{"formula": "V5C2", "sg": "C2/c", "case": "(100) facet", "xc": "DFT (r2SCAN)", "E_surf [J/m²]": 2.86}
{"formula": "Mg7In8CrF40", "sg": "P-1", "case": "(122) facet", "xc": "DFT (r2SCAN)", "E_surf [J/m²]": 0.61}
{"formula": "Zr4BN2", "sg": "Cmmm", "case": "(010) facet", "xc": "DFT (r2SCAN)", "E_surf [J/m²]": 1.85}
{"formula": "pyrochlore Mn2In2O7", "case": "(211) facet", "xc": "DFT (r2SCAN)", "E_surf [J/m²]": 1.80}
{"formula": "Mo4N3", "sg": "Imm2", "case": "(011) facet", "xc": "DFT (r2SCAN)", "E_surf [J/m²]": 2.29}
{"formula": "CuMg2InS4", "sg": "I-42m", "case": "(102) facet", "xc": "DFT (r2SCAN)", "E_surf [J/m²]": 0.64}
{"formula": "YAlO3", "sg": "Pnma", "case": "(120) surface", "xc": "DFT (PBEsol)", "E_surf [J/m²]": 1.76}
{"formula": "La27Pt17Sn", "sg": "P1", "case": "(11-1) facet", "xc": "DFT (r2SCAN)", "E_surf [J/m²]": 0.80}
{"formula": "NaIrB", "sg": "Fmmm", "case": "(001) facet", "xc": "DFT (r2SCAN)", "E_surf [J/m²]": 0.52}
{"formula": "CuSbS", "sg": "Pnma", "case": "(100) surface", "xc": "r²SCAN+rVV10", "E_surf [J/m²]": 0.57}
{"formula": "MgAuIn", "sg": "P-62m", "case": "(11-21) facet", "xc": "r²SCAN+rVV10", "E_surf [J/m²]": 0.89}
{"formula": "Y2Si", "sg": "Pnma", "case": "(101) facet", "xc": "DFT (r2SCAN)", "E_surf [J/m²]": 1.12}
{"formula": "Ta5W3", "sg": "P4/mmm", "case": "(103) facet", "xc": "DFT (r2SCAN)", "E_surf [J/m²]": 3.07}
{"formula": "CaSb2F8", "sg": "C2/m", "case": "(001) surface", "xc": "r²SCAN+rVV10", "E_surf [J/m²]": 0.19}
{"formula": "CoGa7Al24N32", "sg": "Cm", "case": "(100) facet", "xc": "DFT (r2SCAN)", "E_surf [J/m²]": 2.27}
{"formula": "TiNiRh2", "sg": "P4/mmm", "case": "(101) facet", "xc": "DFT (r2SCAN)", "E_surf [J/m²]": 2.51}
{"formula": "Ag16Ge7O20(CO4)", "sg": "P1", "case": "(101) facet", "xc": "DFT (r2SCAN)", "E_surf [J/m²]": 0.65}
{"formula": "Y15Ag16ScSe32", "sg": "P1", "case": "(11-1) facet", "xc": "DFT (r2SCAN)", "E_surf [J/m²]": 0.56}
{"formula": "Sc2Fe3Al", "sg": "P63/mmc", "case": "(10-12) surface", "xc": "DFT (r2SCAN)", "E_surf [J/m²]": 1.85}
{"formula": "Co10GaB3", "sg": "Fm-3m", "case": "(100) facet", "xc": "DFT (r2SCAN)", "E_surf [J/m²]": 2.45}
{"formula": "DyNi2P2", "sg": "I4/mmm", "case": "(103) facet, ISPIN = 1", "xc": "DFT (r2SCAN)", "E_surf [J/m²]": 1.11}
{"formula": "SrAs2O6", "sg": "P-31m", "case": "(20-21) surface", "xc": "DFT (r2SCAN)", "E_surf [J/m²]": 0.86}
{"formula": "defect chalcopyrite CdAl2S4", "sg": "I-4", "case": "(101) surface", "xc": "DFT (r2SCAN)", "remark": "may be polar", "E_surf [J/m²]": 0.62}
{"formula": "TiV5C6", "sg": "C2/m", "case": "(10-1) facet", "xc": "DFT (r2SCAN)", "E_surf [J/m²]": 1.43}
{"formula": "MnCo", "sg": "Pm-3m", "case": "(210) surface", "xc": "DFT (r2SCAN)", "E_surf [J/m²]": 2.39}
{"formula": "I3Br", "sg": "P-1", "case": "(112) facet", "xc": "r²SCAN+rVV10", "E_surf [J/m²]": 0.19}
{"formula": "Sc2AgS", "sg": "Cmcm", "case": "(111) facet", "xc": "DFT (r2SCAN)", "E_surf [J/m²]": 0.92}
{"formula": "In2TeO6", "sg": "P4_2/mnm", "case": "(110) facet", "xc": "DFT (r2SCAN)", "E_surf [J/m²]": 1.26}
{"formula": "TaZn2Ga", "sg": "P4/mmm", "case": "(111) facet", "xc": "DFT (r2SCAN)", "E_surf [J/m²]": 1.65}
{"formula": "PtICl", "sg": "P-1", "case": "(10-2) facet", "xc": "r²SCAN+rVV10", "E_surf [J/m²]": 0.17}
{"formula": "TaNiB", "sg": "Cmcm", "case": "(010) facet, ISPIN = 1", "xc": "DFT (r2SCAN)", "E_surf [J/m²]": 3.04}
{"formula": "Sc4ZrN5", "sg": "I4/m", "case": "(001) facet", "xc": "DFT (r2SCAN)", "E_surf [J/m²]": 1.44}